At the r2SCAN+rVV10 level, Ag3 Ga1 Se4 Sr1 in No. 29 shows a net spin moment of 0.0 μ_B/atom.